Calculated properties

Compound & Space group & System & Method & Remark & Result \\
\hline
Al2S2ClBr & Cm & substitutional Se on the S site (site 2 of 2), 1 in 12 & r2SCAN+D3(BJ) & - & lattice parameter along the a axis 13.93 Å; unit-cell parameter b 3.683 Å; c-axis lattice parameter 6.613 Å; average distance from the impurity site to the 3 nearest atoms 2.420 Å; per-atom volume change ΔV/V0 0.817 % \\
Zr8CuNiGa2 & P422 & - & HSE06 hybrid DFT & - & E_form -0.31 eV atom⁻¹ \\
Pd2Au3Sn2 & C2/m & (010) surface, 3.5 Å film & DFT (PBEsol) & - & surface formation energy 1.04 J/m^2 \\
Ga5Al3N4P4 & R3m & neutral Ga-on-Al antisite (next to 3 N and 1 P), 48-atom cell, from the pure elements & r2SCAN meta-GGA & - & formation enthalpy 1.16 eV \\
BiSeI & P2_1/m & ultrathin sheet, 1 layer & DFT-LDA & doubtful: it includes the strain energy of another functional's geometry & E_form -0.50 eV atom⁻¹ \\
ZrTiVSe6 & Cm & - & HSE03 & - & calculated band-gap energy 0.00 eV \\
Pt4Pd4Bi(1 0 0) slab & I4/mmm & 16.9 Å film & r2SCAN meta-GGA & - & workfunction 4.81 eV \\
SrAg3Ga2 & P6/mmm & Sn substituting for Ga, 1 in 12 & MACE-MPA-0 (machine-learned potential) & - & substitution energy E_sub 0.22 eV \\
K2TeSe3(0 0 1) slab & P2_1/c & 6.3 Å film & r2SCAN meta-GGA & - & E_vac − E_VBM 5.37 eV \\
Pt4AuCu & P4/mmm & (101) surface, 10.7 Å film & DFT (PBEsol) & - & DOS near EF (about ±0.2 eV) 1.198 states/eV per atom \\
CuO2 & R-3m & ultrathin sheet, 2 layers & LDA+U & - & workfunction 7.98 eV \\
Li3Ba2NbN4(0 0 1) slab & C2/c & 19.1 Å film & DFT (PBEsol) & - & E_vac − E_VBM 3.13 eV \\